Q: What does harmonic transition-state theory on rev-vdW-DF2 give for the CCHCHCHCH(C)O* + O* → CCHCCHCH(C)O* + OH* step on the (10-15) surface of Ru (remark: this method missed its lab check on barriers; a much lower path may exist)?
A: The log10(k_f/s⁻¹) at 200 °C, per site at unit coverages is -7.0, the log10(k_f/s⁻¹) at 300 °C, per site at unit coverages is -3.5, the log10(k_f/s⁻¹) at 400 °C, per site at unit coverages is -1.0 and the log10 of the reverse reaction rate per site in s⁻¹ at unit coverages and 300 °C is 3.1.